Calculated properties

We ran r2SCAN+D4 on MoI3 (molybdenum triiodide) (#59) and found that its magnetic moment is 0.00 μB per atom.
We ran GGA-PBE on Cs3BiTe3 (#161) and found that its magnetic moment is 0.00 μB per atom.
We ran r²SCAN on CsPd3S4 (#191) and found that its calculated density is 4.48 g/cm3, its energy relative to the most stable decomposition products is 85 meV atom⁻¹, its atomisation energy per atom is 3.70 eV per atom and its electronic density of states at the Fermi level N(E_F) is 0.83 per eV per atom.
When YNi2B2 (#15) is calculated with r2SCAN+rVV10, the calculated density is 6.35 g/cm3, the energy relative to the most stable decomposition products is -32 meV atom⁻¹, the atomisation energy per atom is 5.95 eV per atom and the electronic density of states at the Fermi level N(E_F) is 0.44 per eV per atom.